{"compound": "silver magnesium iodide Ag2MgI4", "space_group": "Cmmm", "method": "vdW-DF2", "calculated smallest direct gap [eV]": 0.949}
{"compound": "C8H9NOS", "space_group": "P-1", "system": "at 1.5 GPa", "method": "HSE06+D3(BJ)", "calculated smallest direct gap [eV]": 4.468, "hole mass (harmonic mean over directions) [m_e]": 2.326}
{"compound": "SnLi2RbCsO4", "space_group": "P-1", "method": "DFT-HSE06", "calculated smallest direct gap [eV]": 4.455}
{"compound": "Sr2SbI", "space_group": "R-3m", "method": "DFT-HSE06", "calculated smallest direct gap [eV]": 2.082, "hole mass (harmonic mean over directions) [m_e]": 0.535, "shear modulus (Hill average) [GPa]": 13.43, "Young's modulus (Hill average) [GPa]": 33.71, "elastic constant C11 [GPa]": 46.78, "elastic constant C12 [GPa]": 15.07}